Calculated properties

Calculations on Ga3Ir in P4_2/mnm, no. 136 with r2SCAN yield an average Bader charge of Ir of -1.30 e and an average Bader charge of Ga of 0.43 e.
With r2SCAN, we obtain for In2CaN2 in R-3m, no. 166 an average Bader charge of Ca of 1.47 e, an average Bader charge of In of 0.94 e and an average Bader charge of N of -1.67 e.
With r2SCAN, we obtain for RhNi4Mo in F-43m, no. 216 an average Bader charge of Mo of 0.95 e, an average Bader charge of Ni of -0.14 e and an average Bader charge of Rh of -0.38 e.
With r2SCAN+rVV10, we obtain for Tl2InAlSe4 in C2 an average Bader charge of Tl of 0.59 e, an average Bader charge of In of 1.14 e, an average Bader charge of Al of 2.22 e and an average Bader charge of Se of -1.13 e.
With r2SCAN, we obtain for Cu2Ca2Si3 in Cmcm, no. 63 an average Bader charge of Ca of 1.35 e, an average Bader charge of Cu of -0.25 e and an average Bader charge of Si of -0.73 e.
With r2SCAN, we obtain for Ba2MnZn2As2O2 in I4/mmm an average Bader charge of Ba of 1.44 e, an average Bader charge of Mn of 1.38 e, an average Bader charge of Zn of 0.49 e, an average Bader charge of As of -1.20 e and an average Bader charge of O of -1.41 e.
With r2SCAN, we obtain for Fe6LuGe6 in P6/mmm, no. 191 an average Bader charge of Lu of 1.57 e, an average Bader charge of Fe of 0.14 e and an average Bader charge of Ge of -0.40 e.
Calculations on NbMnB in Pmma with r2SCAN yield an average Bader charge of Nb of 1.18 e, an average Bader charge of Mn of 0.04 e and an average Bader charge of B of -1.22 e.
Calculations on ordered HfAs0.75P0.25 in P-3m1, no. 164 with r2SCAN yield an average Bader charge of Hf of 1.71 e, an average Bader charge of As of -1.63 e and an average Bader charge of P of -1.95 e.
With r2SCAN+rVV10, we obtain for CuFr2BrCl3 in I4mm, no. 107 an average Bader charge of Fr of 0.86 e, an average Bader charge of Cu of 0.98 e, an average Bader charge of Br of -0.64 e and an average Bader charge of Cl of -0.69 e.
Calculations on AlYSe3 in Cm, no. 8 with r2SCAN+rVV10 yield an average Bader charge of Y of 1.95 e, an average Bader charge of Al of 2.22 e and an average Bader charge of Se of -1.39 e.
Calculations on AlPd14Fe in P4/mmm, no. 123 with r2SCAN yield an average Bader charge of Fe of 0.88 e, an average Bader charge of Pd of -0.20 e and an average Bader charge of Al of 1.86 e.